amorphous multicomponent oxide with In, Ga and Zn cations in a mole ratio of 1:4:1, O atom (bonded to 2 Ga and 2 Zn; 2.87 Å from the defect) at an O vacancy (charge +2; the missing O was bonded to 1 Ga and 2 Zn; nearest metals Ga at 2.2 Å, Zn at 2.4 Å, Zn at 2.6 Å, Ga at 3.2 Å and Ga at 3.5 Å) / LAK on r2SCAN geometries (remark: such values missed their lab check; a learned potential made the glass; includes a lasting rearrangement of the glass) / ¹⁷O quadrupole coupling C_Q (eQV_zz/h) 3.17 MHz